First-principles data

1. Pt5 Si3 Sr1 in Cmcm, No. 63: r2SCAN meta-GGA volume 17.4 Å3/atom
2. Ga1 Mg1 Tm1 in P-62m, No. 189: GGA-PBE volumetric mass density 6.62 g cm⁻³, energy above the convex hull of competing phases -32 meV atom⁻¹, total DOS at the Fermi energy 0.13 per eV per atom
3. As1 B3 S2 in R3m, No. 160: r2SCAN meta-GGA volume 14.2 Å3/atom
4. Cl2 Nb1 S1 Se1 in P-1, No. 2: HSE06 hybrid DFT calculated E<sub>g</sub>^dir 2.30 eV
5. Li3BAs2Se8 in P1: r2SCAN meta-GGA net spin moment 0.00 μB per atom
6. Li8Tc6O25 in P1: r2SCAN meta-GGA volume 12.3 Å3/atom
7. As3 Na1 Zn4 in Amm2, No. 38: r2SCAN+rVV10 net spin moment 0.00 μB per atom
8. Ag1 As2 In3 Te2 in P-4m2, No. 115: r2SCAN+rVV10 volume 30.7 Å3/atom
9. Ca3 La3 Sb4 in P4/nmm, No. 129: r2SCAN meta-GGA calculated energy gap 0.00 eV
10. In1 K1 Sn2 in P2<sub>1</sub>2<sub>1</sub>2<sub>1</sub>, No. 19: r2SCAN meta-GGA volumetric mass density 5.05 g cm⁻³, energy above the convex hull of competing phases 7 meV atom⁻¹, atomization energy per atom 2.70 eV/atom
11. Eu1 Se2 Sr1 in R-3m, No. 166: r2SCAN+rVV10 volumetric mass density 5.62 g cm⁻³, energy above the convex hull of competing phases 11 meV atom⁻¹, atomization energy per atom 4.80 eV/atom, total DOS at the Fermi energy 0.18 per eV per atom
12. Bi1 La4 Si2 in I-42d, No. 122: r2SCAN meta-GGA formation energy -0.88 eV/atom
13. P1 Ru1 Se1 in P2<sub>1</sub>/c, No. 14: r2SCAN meta-GGA volume 16.6 Å3/atom
14. F6 Ra1 Ti1 in Fm-3m, No. 225: HSE06 hybrid DFT net spin moment 0.00 μB per atom
15. Ge1 Li1 O5 Ta1 in Cc, No. 9: r2SCAN with spin-orbit coupling VB-edge spin splitting Δ<sub>v</sub> from r2SCAN 0.000 meV, Rashba spin-orbit coupling strength at the top of the valence band in r2SCAN 0.01 eV Å, spin splitting at the bottom of the conduction band with the r2SCAN meta-GGA 3 meV, r²SCAN conduction-band-edge Rashba constant 0.10 eV Å, fraction of the CBM spin texture along a single axis (r2SCAN) 73 %
16. KAuH6 in R-3m: r2SCAN meta-GGA formation energy -0.02 eV/atom
17. Sr2AlSbO6 in Fm-3m: GGA-PBE formation energy -2.47 eV/atom
18. Ba3 C2 N6 in C2/m, No. 12: r2SCANh maximum magnetic moment on an individual atom 0.33 μ_B, net magnetization 0.00 T, lowest energy among non-FM spin configurations, referenced to FM -27 meV per magnetic atom
19. H1 Li1 S1 in I222, No. 23: r2SCAN meta-GGA net spin moment 0.00 μB per atom
20. Dion–Jacobson CsLaTa<sub>2</sub>O<sub>7</sub>: r2SCANh calculated E<sub>g</sub>^dir 3.87 eV, volumetric mass density 7.19 g cm⁻³, energy above the convex hull of competing phases -1 meV atom⁻¹
21. BaCo2Ga3Al6 in P6/mmm: r2SCAN meta-GGA net spin moment 0.00 μB per atom
22. Na6MgSeS3 in Pmn21: r2SCAN meta-GGA net spin moment 0.00 μB per atom
23. Ba2SrWO6 in Fm-3m: r2SCAN meta-GGA formation energy -2.97 eV/atom
24. Bi2 Fe2 O9 Sr3 in I4/mmm, No. 139: r2SCAN+U formation energy -2.10 eV/atom